First-principles data

Compound, Case, Method, Remark, Bond length d(Al-H) [Å], Minimum bond distance r_min(Al–O) [Å], Largest bonded Al–O distance [Å]
bare alpha-Al2O3 (0001), "surface Al atom (bonded to H and 3 O; 0.3 Å above the adsorbate-free surface's top heavy atom) beside intact adsorbed trisilylamine, at a coverage of 0.73/nm²", r2SCAN+rVV10, "at best metastable, as a reacted form is lower", 1.70, 1.72, 1.73